DFT results

crystal  space group  theory  result
orthorhombic La2Mg4RuCu  Amm2, orthorhombic  r2SCAN meta-GGA  principal EFG component Vzz at the Ru site 13.0 ×10²¹ V/m²; EFG asymmetry parameter η at the Ru site 0.66; magnitude of e²qQ/h at the Ru site 144 MHz; highest Ru NQR frequency 40.3 MHz; principal EFG component Vzz at the Cu site 5.41 ×10²¹ V/m²; EFG asymmetry parameter η at the Cu site 0.02
monoclinic Rb2CrU2Se6  C2/m, monoclinic  r2SCAN+rVV10  principal EFG component Vzz at the Rb site -5.35 ×10²¹ V/m²; EFG asymmetry parameter η at the Rb site 0.16; magnitude of e²qQ/h at the Rb site 17.3 MHz; highest Rb NQR frequency 8.66 MHz; principal EFG component Vzz at the Cr site -0.75 ×10²¹ V/m²; EFG asymmetry parameter η at the Cr site 0.05
monoclinic Ba2NdRuO6  C2/m, monoclinic  r2SCAN meta-GGA  principal EFG component Vzz at the Ba site -2.38 ×10²¹ V/m²; EFG asymmetry parameter η at the Ba site 0.69; magnitude of e²qQ/h at the Ba site 13.6 MHz; highest Ba NQR frequency 7.32 MHz; principal EFG component Vzz at the Ru site 0.26 ×10²¹ V/m²; EFG asymmetry parameter η at the Ru site 0.12
triclinic K2CoCr4O14·2H2O  P-1, triclinic  r2SCAN+U  principal EFG component Vzz at the K site 1.18 ×10²¹ V/m²; EFG asymmetry parameter η at the K site 0.42; magnitude of e²qQ/h at the K site 1.71 MHz; highest K NQR frequency 0.881 MHz; principal EFG component Vzz at the Co site 9.71 ×10²¹ V/m²; EFG asymmetry parameter η at the Co site 0.39